First-principles data

formula & symmetry & method & bulk modulus [GPa] \\
\hline
Pd5Pt3Te12 & Pm & PET-OMat-S (machine-learned potential) & 51 \\
Mg$_{2}$NiAg & P4/mmm, tetragonal & PET-OMat-S (machine-learned potential) & 74 \\